## Co1 Mn8 (I4/mmm, tetragonal), (100) surface plane, 11.0 Å thick
SevenNet-0 (machine-learned potential) results
surface energy: 2.52 J/m²

## Bi1 Ca1 Li1 (Pnma, orthorhombic), (100) surface plane, 15.4 Å thick
HSE06 results
electron affinity: 2.80 eV

## Ag3 N1 O3 Se1 (R3c, rhombohedral), Ge atom occupying an O lattice site, 1 out of 12
r²SCAN results
calculated widest gap near the Fermi level: 0.779 eV
calculated gap between filled and empty levels: 0.779 eV

## Al1 Rh1 Ru1 Ti1 (F-43m, cubic), (110) surface plane, 4.3 Å thick
HSE06 results
remark: doubtful: it includes the strain energy of another functional's geometry
surface energy: 2.65 J/m²

## elpasolite-type K2LiFeF6 (Fm-3m, cubic), neutral F self-interstitial, cell size N_atoms = 30
HISS results
remark: doubtful
calculated widest gap near the Fermi level: 1.964 eV

## La6 Pt1 Zn5 (Cmmm, orthorhombic)
SevenNet-0 (machine-learned potential) results
formation energy: -0.47 eV per atom

## In1 Mg2 Na1 Se4 (I-42m, tetragonal), (100) surface plane, 6.2 Å thick
BEEF-vdW results
remark: doubtful: it includes the strain energy of another functional's geometry
surface energy: 0.59 J/m²

## Cd1 Hg1 Mg2 S1 Se3 (Cm, monoclinic)
r²SCAN results
formation energy: -0.99 eV per atom